Calculations on tetragonal Li2SrGeS4 (I-42m, No. 121) with DFT (r2SCAN) yield an electronic permittivity by r2SCAN of 4.54.